Computed values

Na2Ge2O5 in Pbca by DFT (r2SCAN) => hole self-trapping energy 1.02 eV, depth of the self-trapped hole's level 2.37 eV
In3Sc8Ca3S16 in C2/m by r2SCAN+rVV10 => magnetic moment 0.00 μB/atom
YBiO4 in I41/a by DFT (r2SCAN) => magnetic moment 0.00 μB/atom
Zr2NaPS2 in P-3m1 by DFT (r2SCAN) => calculated band gap 0.00 eV
Cu2GeO3 in P63/mmc by hybrid DFT (HSE06) => calculated band gap 2.94 eV
Ir3SrO6 in C2/m by hybrid DFT (HSE06) => calculated band gap 0.00 eV
La3B3N in P-1 by DFT (r2SCAN) => density 5.70 g/cm³, energy above competing phases 43 meV/atom, cohesive energy 5.76 eV/atom, states at Fermi level 0.32 per eV per atom
ZrGa2Se2S2 in P3m1 by hybrid DFT (HSE06) => formation energy -1.15 eV/atom
Zr2Hf3Si4 in P41212 by DFT (r2SCAN) => calculated band gap 0.00 eV
Hf7Mo9Si8 in Pm by DFT (r2SCAN) => magnetic moment 0.00 μB/atom
In5Cd2Pt4Cs in P4/nmm by r2SCAN+rVV10 (remark: with spin-orbit coupling) => energy above competing phases 44 meV/atom
Cs20BiAs3S16F8 in Amm2 by the Bethe-Salpeter equation (on r2SCAN's bands) => binding energy of the lowest singlet exciton by the Bethe-Salpeter equation 1.516 eV, height of the lowest singlet exciton above the lowest triplet 305.6 meV